{"formula": "GaTiV2O6", "sg": "R3, #146", "xc": "HSE06", "calculated smallest direct band-gap energy E_g,dir [eV]": 1.31}
{"formula": "TlCaBrCl2", "sg": "Cmcm", "xc": "HSE06", "calculated smallest direct band-gap energy E_g,dir [eV]": 4.75, "calculated E_g (with SOC) [eV]": 4.41, "calculated lowest direct energy gap with spin–orbit effects [eV]": 4.50}
{"formula": "Eu3BiHf4O14", "sg": "R-3m, #166", "xc": "r2SCAN", "calculated smallest direct band-gap energy E_g,dir [eV]": 0.46, "calculated E_g (with SOC) [eV]": 0.43}
{"formula": "Cs2AgCmI6", "sg": "Fm-3m, #225", "xc": "HSE06", "calculated smallest direct band-gap energy E_g,dir [eV]": 3.62, "calculated E_g (with SOC) [eV]": 2.92}